Computed values

* Bi2OS2 (Cmc21): DFT-r2SCAN electron effective mass along the a axis 0.26 m0, effective mass of electrons along the crystallographic b axis 0.82 m0, me*[001] 1.2 m0
* Sr5Sb2O2 (Ima2, #46): r2SCAN+rVV10 me*[001] 0.36 m0, effective mass of electrons along the crystallographic b axis 0.42 m0, electron effective mass along the a axis 0.61 m0